With DFT-HSE06, we obtain for Ir substituting for Ga (Ir_Ga) in wurtzite gallium nitride (charge -1, spin 3/2, about C3v symmetry, nucleus: Ga with 4 N at 1.90 to 1.96 Å, 3.19 Å from the atom with the most spin, mean of 6 alike) (remark: the isotropic part lacks core polarization) an A_iso(⁶⁹Ga) of -1.72 MHz and a dipolar hyperfine coupling T(⁶⁹Ga) (A∥ = A_iso + 2T) of 0.64 MHz.
Calculations on Zr on Ga's site next to interstitial O in β-Ga2O3 (C2/m) (charge 0, spin 1/2, on the Ga site with 6 O at a mean 2.00 Å, about C1 symmetry, nucleus: Ga with 6 O at 1.86 to 2.18 Å, 3.35 Å from the atom with the most spin) with PBEsol on HSE06 geometries (remark: this charge is never the stable one; the isotropic part lacks core polarization) yield an A_iso(⁶⁹Ga) of -28.9 MHz and a dipolar hyperfine coupling T(⁶⁹Ga) (A∥ = A_iso + 2T) of 1.09 MHz.